First-principles data

[r2SCAN+rVV10] α-PbO2-type TiO2 with 2 Zn for Ti and 4 Ta for Ti in 12 formula units, lowest arrangement found, stress-free (remark: this method missed its lab check; these methods wrongly put other TiO2 phases below rutile; the α-PbO2-type cell's phonons weren't tested): ΔE vs. rutile = -19.6 meV per formula unit
[HSE06 on r2SCAN+rVV10 geometries] anatase-phase TiO₂ with 1 Ti replaced by La and 1 O replaced by Cl in a cell of 16 formula units, lowest arrangement found, stress-free (remark: the same calculation in r2SCAN+rVV10 missed its lab check; the rutile cell can't hold a distortion that may lower it; these methods wrongly put other TiO2 phases below rutile): ΔE vs. rutile = -55.3 meV per formula unit
[r2SCAN+rVV10] W-doped anatase TiO₂ (2 W on Ti sites and 1 Ti vacancy per 16 formula units), lowest arrangement found, stress-free (remark: this method missed its lab check; these methods wrongly put other TiO2 phases below rutile): ΔE vs. rutile = 30.2 meV per formula unit
[HSE06 on r2SCAN+rVV10 geometries] α-PbO2-type TiO2 with 4 P for Ti and 1 Ti vacancy in 12 formula units, lowest arrangement found, stress-free (remark: the same calculation in r2SCAN+rVV10 missed its lab check; the rutile cell is partly reconstructed; the α-PbO2-type cell is probably only metastable; the α-PbO2-type cell is partly reconstructed; these methods wrongly put other TiO2 phases below rutile; the α-PbO2-type cell's phonons weren't tested): ΔE vs. rutile = 173.8 meV per formula unit
[PBEsol] 16-formula-unit cell of α-PbO₂-phase TiO₂ containing 1 Zn and 2 Sb in place of Ti atoms, lowest arrangement found, stress-free (remark: the same calculation in r2SCAN+rVV10 missed its lab check; the rutile cell can't hold a distortion that may lower it; these methods wrongly put other TiO2 phases below rutile; the α-PbO2-type cell's phonons weren't tested): ΔE vs. rutile = -12.6 meV per formula unit
[LDA] anatase TiO₂ supercell of 16 formula units with 1 Ti replaced by In and 1 H added interstitially, lowest arrangement found, stress-free (remark: the same calculation in r2SCAN+rVV10 missed its lab check; the rutile cell can't hold a distortion that may lower it; these methods wrongly put other TiO2 phases below rutile): ΔE vs. rutile = -7.7 meV per formula unit